{"compound": "reaction Ni(iPr-dad)2* → Ni(iPr-dad)* + iPr-dad* on Ni/Si-terminated NiSi(111)", "system": "iPr-dad: 1,4-diisopropyl-1,4-diazabutadiene", "method": "harmonic transition-state theory on optB88-vdW//rev-vdW-DF2", "remark": "the same calculation in rev-vdW-DF2 missed its lab check on barriers; the surface itself rearranges; the path may rise further; only an estimate, as no saddle converged", "log₁₀(k_−1/s⁻¹), reverse step, per site with θ = 1 for each reacting adsorbate, T = 300 °C": -25.8}
{"compound": "dissociation of adsorbed SiHI into SiI* and H* on Si-terminated NbSi2(10-12)", "method": "harmonic transition-state theory on rev-vdW-DF2", "remark": "this method missed its lab check on barriers; a pose with a barely broken bond is lower", "log₁₀(k_−1/s⁻¹), reverse step, per site with θ = 1 for each reacting adsorbate, T = 300 °C": 9.3}